First-principles data

| formula | case | method | closest H···Ru contact, H of the molecule to Ru of the surface [Å] | height of the precursor's Hf relative to the undisturbed layer's topmost non-H atom [Å] | net molecular charge in the adsorbed state (Bader partitioning) [e] |
|---|---|---|---|---|---|
| Ru(0001)-(2×2)-O (0.25 ML, hcp sites) | tetrakis(dimethylamido)hafnium adsorbed on a full inhibitor layer of aniline (bound by aniline → C6H6N* + ½ H2; 4.0 per nm²), less one molecule per cell,, 1.76 nm² surface unit cell | r2SCAN+rVV10 | 2.96 | 0.7 | 0.00 |